Computed values

At the linear response in PBEsol level, RhY₂Si [Amm2, No. 38] shows an electron-phonon interaction constant λ of 0.49.